Computed values

- Al₅GaN₆ [P4/mmm, tetragonal], at the lattice parameters of Al₅InN₆: PBEsol (remark: doubtful) direction-averaged hole mass mh (harmonic mean) 0.542 m_e
- Ba₂OI₂ [Ibam, orthorhombic], (001) biaxial strain, ε = -1.5%: PET-MAD-S 1.6 (machine-learned potential) atomic volume 35.5 A^3/atom
- RuPt2NiGe4 [Pm], -3% uniaxial strain along [010]: PBEsol atomic volume 15.1 A^3/atom
- cubic strontium zirconate: SevenNet-l3i5 (machine-learned potential) isotropic shear modulus μ (Hill approximation) 85.94 GPa, Young's modulus E in the Hill approximation 217.4 GPa, C11 316.8 GPa, C12 72.81 GPa, C44 67.78 GPa, Poisson's ratio (Voigt–Reuss–Hill average) 0.265; vs measured: SrZrO3 (Pnma): Poisson's ratio = 0.25; SrZrO3 (perovskite, Pnma): Young's modulus = 170 GPa
- magnesium sulfide [P6₃mc, hexagonal]: PBE direction-averaged hole mass mh (harmonic mean) 0.767 m_e
- V2SnPbH2 [Pmm2]: PET-OMat-S (machine-learned potential) atomic volume 13.6 A^3/atom
- Co₂AgCu [P6̄m2, hexagonal]: EAM (force field) atomic volume 13.0 A^3/atom
- La₂MnAlO₆ [P4/mmm, tetragonal]: PBEsol (remark: doubtful) largest on-site spin moment 3.129 Bohr magnetons